With r²SCAN+rVV10, we obtain for I41/amd Mo2N(001) on Fm-3m TaC(100) a W_sep of 4.54 J/m², a minimum distance across the interface d_min of 2.12 Å and a contact potential difference of -0.0754 eV.
Calculations on Fm-3m KF(100) on I41/a SrWO4(001) with r²SCAN+rVV10 yield a W_sep of 0.553 J/m², a minimum distance across the interface d_min of 2.49 Å and a potential step due to the interface dipole of -1.50 eV.
With r²SCAN+rVV10, we obtain for MoO₃(100) grown on La₂TiO₅(001) a W_sep of 0.417 J/m², a minimum distance across the interface d_min of 2.46 Å and a potential step due to the interface dipole of 1.41 eV.
With r²SCAN+rVV10, we obtain for SrF₂(110) grown on CsF(100), coincidence cell 2 a W_sep of 0.391 J/m², a minimum distance across the interface d_min of 2.48 Å and a potential step due to the interface dipole of 0.936 eV.
With r²SCAN+rVV10, we obtain for MoB(001) grown on SnF₃(100) (remark: this method failed a lab check: work of separation) a W_sep of 0.434 J/m².
Calculations on La₂O₂S(0001) grown on LaBr₃(101̄0) with r²SCAN+rVV10 yield a W_sep of 0.185 J/m², a minimum distance across the interface d_min of 3.02 Å and a potential step due to the interface dipole of 0.186 eV.
Calculations on CaO(100) grown on c-BN(100), coincidence cell 2 with r²SCAN+rVV10 yield a W_sep of 1.60 J/m², a minimum distance across the interface d_min of 1.43 Å and a potential step due to the interface dipole of -2.80 eV.
With r²SCAN+rVV10, we obtain for CsBr(110) grown on Na₂Te(110) a W_sep of 0.249 J/m², a minimum distance across the interface d_min of 2.96 Å and a potential step due to the interface dipole of -0.960 eV.
With r²SCAN+rVV10, we obtain for BaF₂(110) grown on InAs(110), coincidence cell 3 a W_sep of 0.325 J/m², a minimum distance across the interface d_min of 2.16 Å and a potential step due to the interface dipole of -2.08 eV.
With r²SCAN+rVV10, we obtain for BaF₂(111) grown on Mg₂Si(111) a W_sep of 1.18 J/m², a minimum distance across the interface d_min of 1.97 Å and a potential step due to the interface dipole of -1.77 eV.
With r²SCAN+rVV10, we obtain for RuO₂(100) grown on Ta₂Te₃(201̄), coincidence cell 2 a W_sep of 0.325 J/m², a minimum distance across the interface d_min of 2.53 Å and a contact potential difference of 0.965 eV.
Calculations on MgO(100) grown on BaBiO₃(111) with r²SCAN+rVV10 yield a W_sep of 0.883 J/m², a minimum distance across the interface d_min of 1.99 Å and a potential step due to the interface dipole of -0.0971 eV.
With r²SCAN+rVV10, we obtain for W(110)/C-terminated Ti₃AlC(001) a W_sep of 4.77 J/m², a work of adhesion (capped at twice the metal surface energy) of 4.77 J/m², a contact angle (CA) of 77.3 degrees and an equilibrium interfacial distance d0 of 1.63 Å.
With r²SCAN+rVV10, we obtain for PtCoO₂(0001) grown on In(101) a W_sep of 4.27 J/m², a minimum distance across the interface d_min of 2.52 Å and a contact potential difference of 1.13 eV.
With r²SCAN+rVV10, we obtain for NaBr(100) grown on BaZrO₃(100) a W_sep of 0.951 J/m², a minimum distance across the interface d_min of 2.78 Å and a potential step due to the interface dipole of 1.32 eV.
Calculations on NaMgF₃(001) grown on GdAlO₃(100), coincidence cell 2 with r²SCAN+rVV10 yield a W_sep of 2.35 J/m², a minimum distance across the interface d_min of 1.98 Å and a potential step due to the interface dipole of -0.548 eV.
Calculations on Ru(101̄1) grown on WC(112̄0), coincidence cell 4 with r²SCAN+rVV10 yield a W_sep of 6.12 J/m², a minimum distance across the interface d_min of 1.96 Å and a contact potential difference of 0.199 eV.
Calculations on Fm-3m NaBr(100) on P4/nmm BaHI(001) with r²SCAN+rVV10 yield a W_sep of 0.155 J/m², a minimum distance across the interface d_min of 3.62 Å and a potential step due to the interface dipole of -0.370 eV.
Calculations on NaCl(110) grown on CuGaS₂(101) with r²SCAN+rVV10 yield a W_sep of 0.410 J/m², a minimum distance across the interface d_min of 2.26 Å and a potential step due to the interface dipole of -2.19 eV.
With r²SCAN+rVV10, we obtain for bilayer VS₂ (remark: this method failed a lab check: work of separation) a work of separation W_sep of 0.323 J/m².
Calculations on V₃Sn(111) grown on BeO(101̄0) with r²SCAN+rVV10 (remark: this method failed a lab check: work of separation) yield a W_sep of 1.32 J/m².
With r²SCAN+rVV10, we obtain for ScGe₂(021) grown on CaS(100) (remark: this method failed a lab check: work of separation) a W_sep of 0.601 J/m².
With r²SCAN+rVV10, we obtain for Fm-3m Na2Te(111) on F-43m BN(111)B, fit 2 a W_sep of 1.14 J/m², a minimum distance across the interface d_min of 2.27 Å and a potential step due to the interface dipole of -3.02 eV.
Calculations on AlF₃(101̄4) grown on ScAlO₃(100) with r²SCAN+rVV10 yield a W_sep of 2.82 J/m², a minimum distance across the interface d_min of 1.79 Å and a potential step due to the interface dipole of 2.85 eV.
With r²SCAN+rVV10, we obtain for PrOI(001) grown on MgO(100) a W_sep of 0.275 J/m², a minimum distance across the interface d_min of 3.33 Å and a potential step due to the interface dipole of -0.0650 eV.
Calculations on I41/a HfGeO4(001) on P-3m1 La2O2S(0001) with r²SCAN+rVV10 yield a W_sep of 0.850 J/m², a minimum distance across the interface d_min of 1.98 Å and a potential step due to the interface dipole of 1.06 eV.
Calculations on P63/mmc TaS2(0001) on P63/mmc Ti2InN(0001) with r²SCAN+rVV10 yield a W_sep of 3.08 J/m², a minimum distance across the interface d_min of 2.33 Å and a contact potential difference of 1.34 eV.
With r²SCAN+rVV10, we obtain for CsCl(110) grown on Sr₂PdO₃(001) a W_sep of 0.531 J/m², a minimum distance across the interface d_min of 2.87 Å and a potential step due to the interface dipole of 0.0250 eV.
Calculations on Fm-3m CaF2(111) on Cmc21 Si2N2O(010) with r²SCAN+rVV10 yield a W_sep of 1.35 J/m², a minimum distance across the interface d_min of 1.67 Å and a potential step due to the interface dipole of -1.98 eV.
With r²SCAN+rVV10, we obtain for RuSb₂(010) grown on ScAlN₂(100) [wurtzite (11-20)] a W_sep of 1.29 J/m², a minimum distance across the interface d_min of 2.14 Å and a potential step due to the interface dipole of 0.226 eV.
With r²SCAN+rVV10, we obtain for ZnSe(110) grown on LaGaO₃(100) a W_sep of 1.26 J/m², a minimum distance across the interface d_min of 1.99 Å and a potential step due to the interface dipole of 1.33 eV.
Calculations on bilayer ZrSe₃ with r²SCAN+rVV10 (remark: this method failed a lab check: work of separation) yield a work of separation W_sep of 0.325 J/m².